fcc Rh Σ11 (113)[1-10] symmetric tilt grain boundary containing V solute, segregation site: most open Rh, boundary area per solute atom = 0.84 nm²; r2SCAN (remark: this method missed its lab check); segregation energy from a substitutional site in bulk Rh (negative if bound): 0.21 eV